DFT results

Ni6Sn2Si (space group No. 189) was studied in r2SCAN meta-GGA, where its magnetic moment equals 0.00 Bohr magnetons per atom.
ordered Zr0.5Ti2.5Sb (space group No. 115) was studied in DFT (PBE), where its magnetic moment equals 0.00 Bohr magnetons per atom.